Task: estimate the SCAN result for B5AlN4As2 (No. 146) (remark: doubtful).
Answer: me* 0.78 m0